Compound, Symmetry, Case, Functional, Remark, Surface energy [J/m²]
InCu2BS4(102) surface, I-4, -, r2SCAN meta-GGA, -, 0.48
Ca2Au3Ga2, Cmcm, (041) surface, DFT (PBEsol), -, 0.96
hafnium oxide(100) surface, Pca2_1, -, r2SCAN+rVV10, -, 1.99
Co2Fe8Si(31-2) surface, C2/m, -, r2SCAN meta-GGA, -, 2.49
Pd7Mo(112) surface, I4/mmm, -, r2SCAN meta-GGA, -, 1.86
SnSe3(102) surface, P2_1/m, -, r2SCAN+rVV10, -, 0.25
Sc4C5(110) surface, Pbam, -, r2SCAN meta-GGA, -, 1.43
Pt8Mn(301) surface, I4/mmm, -, r2SCAN meta-GGA, -, 1.72
Ba2HfTiO6, Fm-3m, (110) surface, r2SCAN meta-GGA, -, 1.32
RhYGe2(100) surface, Immm, -, r2SCAN meta-GGA, -, 1.50
thallium iridate(111) surface, Fd-3m, -, r2SCAN meta-GGA, -, 1.22
InAuMg(30-32) surface, P-62m, -, r2SCAN meta-GGA, -, 0.72
La2NiPtO6, P21/c, (011) surface, r2SCAN meta-GGA, -, 1.37
PdIn3Sn4, I4/mmm, (112) surface, r2SCAN+rVV10, perhaps lowered by a distortion, 0.27
ordered In0.25Ga0.75N(010) surface, Cm, -, r2SCAN meta-GGA, -, 1.66
CdGaSbS, Pca21, (320) surface, r2SCAN meta-GGA, -, 0.42
gallium antimonate(11-1) surface, P2_1/c, -, r2SCAN meta-GGA, -, 1.20
ZrBiO4(1-20) surface, P-1, -, r2SCAN+rVV10, -, 1.06
Mn2CuO6(0001) surface, P-31m, -, r2SCAN meta-GGA, -, 0.80
HgLa3O2(40-1) surface, C2/m, -, r2SCAN meta-GGA, -, 0.74
BiPd2Ca2(331) surface, Fdd2, -, r2SCAN meta-GGA, -, 0.73
MgNi5B2, Immm, "(100) surface, no spin", r2SCAN meta-GGA, -, 2.11
InSc(110) surface, P4/mmm, -, r2SCAN meta-GGA, -, 1.09
Al2BiNdO6(130) surface, Imm2, -, r2SCAN+rVV10, -, 1.55
Ga3Co4Ge(211) surface, Im-3m, -, r2SCAN meta-GGA, -, 1.57
Y4SiTe3(201) surface, Cmmm, -, r2SCAN meta-GGA, -, 0.54
BiHgLi2(311) surface, Fm-3m, -, r2SCAN+rVV10, -, 0.64
BiAg2Ba5(112) surface, I4/mcm, -, r2SCAN meta-GGA, perhaps lowered by a distortion, 0.38
Hf6ScN(312) surface, C2/c, -, r2SCAN meta-GGA, -, 1.95
Pt3Ba4O9(02-1) surface, P1, -, r2SCAN meta-GGA, -, 0.69
InAg8(211) surface, I4/mmm, -, r2SCAN meta-GGA, -, 0.96
GaY2(101) surface, Pnma, -, r2SCAN+rVV10, -, 1.35